At the HSE06 (VASP, on relaxed structures) level, O hopping along Si¹⁺-O-Si³⁺ at a Si(110)/SiO2 interface, model A (across 20: Si-O-Si 144°) shows a migration barrier of 0.56 eV.
At the HSE06 hybrid DFT level, C hopping along O-Si⁴⁺-O in amorphous SiO2, model B (around 100: Si-O-Si 140° and 138°) at +0.2% strain shows a migration barrier of 3.08 eV.
According to r²SCAN (VASP, on a learned potential's structure, spin orbit: False), Ge moving between two O atoms bonded to the same Si⁴⁺ at the Si(001)/SiO₂ interface (model A, around site 17, with Si–O–Si angles of 142° and 165°) has a migration barrier of 0.78 eV.
At the r²SCAN (VASP, on a learned potential's structure) level, S hopping along Si⁰-Si²⁺-O at a Si(001)/SiO2 interface, model B (entry 58: Si-Si 2.36 Å, Si-O-Si 157°) at -1.5% strain shows a migration barrier of 3.54 eV.